{"compound": "tetragonal SnGaIr2Ba", "space_group": "P4/nmm", "system": "(100) surface, 6.6 Å film", "method": "hybrid DFT (HSE06)", "remark": "doubtful: it includes the strain energy of another functional's geometry", "surface energy [J m-2]": 1.01}
{"compound": "Co2Pt", "space_group": "Pnma", "system": "(100) surface, 10.3 Å film", "method": "mBEEF", "remark": "doubtful: it includes the strain energy of another functional's geometry", "surface energy [J m-2]": 2.09}
{"compound": "cubic GaRuMnTa", "space_group": "F-43m", "method": "PBEsol+DMFT", "highest long-lived on-site d-electron moment in the paramagnetic (PM) phase [μ_B]": 1.036, "maximum instantaneous local moment of a d shell [μ_B]": 2.122, "mass enhancement m*/m": 1.786}
{"compound": "SrRhGa3", "space_group": "I4mm", "system": "(100) surface, 6.5 Å film", "method": "rev-vdW-DF2", "remark": "doubtful: it includes the strain energy of another functional's geometry", "surface energy [J m-2]": 1.02}
{"compound": "monoclinic RhLaSr2", "space_group": "Cm", "system": "neutral native lanthanum interstitial, 36-atom cell", "method": "DFT (r2SCAN)", "maximum host-atom displacement [Å]": 2.663}
{"compound": "Sc5SnBi4", "space_group": "I4/m", "system": "(110) surface, 13.2 Å film", "method": "r2SCAN+SOC", "work function φ [eV]": 4.34}
{"compound": "trigonal CoSrSeO6", "space_group": "P312", "system": "neutral native strontium interstitial, 27-atom cell", "method": "DFT (r2SCAN)", "maximum host-atom displacement [Å]": 0.390}
{"compound": "trigonal CuYSe2", "space_group": "P3m1", "system": "(11-20) surface, 6.1 Å film", "method": "DFT (PBEsol)", "conduction band minimum below the vacuum level [eV]": 3.67}